{"formula": "gas-phase dissociation Ir(allyl)(CO)2 → Ir(allyl)(CO) + CO", "xc": "ωB97M-V//ωB97X-D3(BJ)", "remark": "not checked against measurements", "ΔE_diss(0 K) [eV]": 2.44}